Calculated properties

crystal; symmetry; case; functional; work function [eV]
C1 Nb1; -; thin film exposing the (001) face, ~11 Å thick, outermost Nb replaced by Hf; GGA-PBEsol; 3.4
Ge1 Pd2 Si1(100); No. 31; slab thickness = 3.5 Å; GGA-PBE; 4.7